First-principles data

1. cubic CuRuSc2 in #225: PET-OMAD-S (machine-learned potential) V/N 16.1 Å3/atom